First-principles data

Within ωB97M-V//r2SCAN+rVV10, the reaction OctSH → C8H17S* + H* (by S-H scission, opening one of the surface's Si-O bonds; OctSH = 1-octanethiol) on methylated amorphous SiO2 (a model of SiOCH), with 2.8 Si-CH3 and 1.4 OH per nm² (2.90 nm² cell) (remark: r2SCAN+rVV10 missed its lab check on barriers; one patch of a glass that a learned potential made; the slab may have a lower form) is found to have an activation barrier (from the adsorbed state) of 1.60 eV and a transition-state energy (relative to the separated reactants) of 0.68 eV.
Within r2SCAN+rVV10, the reaction Si-H* + SiH2I2 → Si-SiH2I* + HI (ligand exchange on a hydrogen-ended surface) on H-terminated Si(100)-(2×1) with one H per dimer atom (A = 1.18 nm² per surface cell) (remark: not checked against measurements) is found to have an activation barrier (from the adsorbed state) of 1.55 eV, a transition-state energy (relative to the separated reactants) of 1.18 eV, a reverse barrier (from the adsorbed products) of 0.95 eV and an overall barrier (largest rise from any state to a later one, desorption included) of 1.55 eV.